{"formula": "Ti3Se(110) surface", "sg": "I-4", "case": "14.2 Å slab", "xc": "GGA-PBEsol", "surface energy per unit area [J m-2]": 1.69}
{"formula": "Mg2Cd2S3Se", "sg": "P4/mmm", "xc": "AM05", "calculated VBM–CBM gap [eV]": 0.00}
{"formula": "magnesium acetylide(110) surface", "sg": "P4_2/mnm", "case": "5.5 Å slab", "xc": "HSE06 hybrid DFT", "mean nearest-neighbor separation [angstrom]": 1.549, "separation of the film's two opposite outermost atomic planes [angstrom]": 4.081, "shortest interatomic distance d_min [angstrom]": 1.245}
{"formula": "Ag2GeTe3", "sg": "Cm", "case": "neutral Te-on-Ge antisite (Te_Ge), supercell size: 30 atoms", "xc": "GGA-PBEsol", "avg. 1NN radial relaxation around the defect (+ outward, − inward) [angstrom]": 0.250, "max. displacement of host atoms [angstrom]": 0.502}
{"formula": "Ti6GeSi2", "sg": "P-62m", "xc": "r2SCAN meta-GGA", "N(E) within ~0.2 eV of EF [states/eV per atom]": 0.569}
{"formula": "MgY2S3", "sg": "I4/mmm", "case": "(110) surface, 10.7 Å film", "xc": "HSE03", "remark": "doubtful: it includes the strain energy of another functional's geometry", "surface energy per unit area [J m-2]": 0.60}
{"formula": "Ca2PdH4", "sg": "I4/mmm", "xc": "HSEsol", "calculated largest energy gap near the Fermi level [eV]": 0.601, "calculated gap between the highest occupied and lowest unoccupied levels [eV]": 0.601}
{"formula": "Hf4SSe6Te", "sg": "Cm", "xc": "rVV10", "remark": "doubtful: the average over energy may be far from the value at the Fermi level itself, and can even change the other way", "N(E) within ~0.4 eV of EF [states/eV per atom]": 0.121}
{"formula": "RuIr3(10-10) surface", "sg": "R-3m", "case": "7.8 Å slab", "xc": "r2SCAN meta-GGA", "surface energy per unit area [J m-2]": 3.01}
{"formula": "W2MoVO8", "sg": "Cmmm", "xc": "r2SCAN meta-GGA", "remark": "doubtful", "N(E) within ~0.4 eV of EF [states/eV per atom]": 0.254, "spin polarization P close to the Fermi level [%]": 56.77}
{"formula": "AuZn4Ga", "sg": "P4/mmm", "xc": "r2SCAN+SOC", "enthalpy of formation [eV atom⁻¹]": -0.07}
{"formula": "TaW3S5Se3", "sg": "Pm", "case": "neutral vacancy on the S sublattice (V_S) (site 2 of 5), supercell size: 24 atoms", "xc": "HSE06+D3(BJ)", "N(E) within ~0.4 eV of EF [states/eV per atom]": 0.189}
{"formula": "AlGa2PAs2", "sg": "C2/m", "xc": "r2SCAN+D3(BJ)", "cell volume per atom [Å³ per atom]": 17.7}
{"formula": "PuRh3", "sg": "Pm-3m", "case": "Ni replacing Rh (Ni_Rh), substituted fraction x = 1/24", "xc": "r2SCAN meta-GGA", "remark": "doubtful: the cells may be in different spin or electronic states, so their differences needn't come from the stated change", "ΔE_sub [eV]": -17.91}
{"formula": "Cs3F2Cl", "sg": "P-3m1", "xc": "GGA-PBEsol", "lowest optical-branch frequency at the BZ center (negative for an imaginary mode) [cm⁻¹]": 38.95}
{"formula": "ZrO2", "case": "(110) film, about 7 Å thick", "xc": "r2SCAN meta-GGA", "ionization potential (IP) [eV]": 6.13}